Calculated properties

tetragonal Pt3Sr2GeSi4 [P-4m2, no. 115] by r²SCAN -> formation energy -0.8 eV per atom
orthorhombic Ga4Ni5Ba2 [Fmmm, no. 69] by r²SCAN -> states at the Fermi level 0.56 per eV per atom
rhombohedral CdRb4Br6 [R-3c, no. 167] by r2SCAN + spin-orbit coupling -> valence spin splitting 0.00 meV, valence spin splitting coefficient α 0.00 eV Å, conduction spin splitting 0.00 meV, conduction spin splitting coefficient α 0.00 eV Å
rhombohedral Co2CaSi [R-3m, no. 166] by r²SCAN -> volume 18 Å³ per atom